PtV2Ge4 (space group R-3m, no. 166) by r²SCAN+rVV10 => density of states within about 0.2 eV of the Fermi level 0.542 states/eV per atom, spin polarisation near the Fermi level 25.06 %, largest spin moment on one atom 1.497 μB
1T-NbS2 (space group P-3m1) by rev-vdW-DF2 => density of states within about 0.2 eV of the Fermi level 0.575 states/eV per atom, mean Fermi velocity 4.597 10⁵ m/s, energy relative to the R3m structure 20.87 meV/atom
LaPtAu2 (space group C2/c, no. 15), under an applied pressure of 1.5 GPa by AM05 => density of states within about 0.2 eV of the Fermi level 0.423 states/eV per atom
Li3Sn (space group Fm-3m, no. 225) by N12-SX => density of states within about 0.2 eV of the Fermi level 0.251 states/eV per atom, mean Fermi velocity 10.44 10⁵ m/s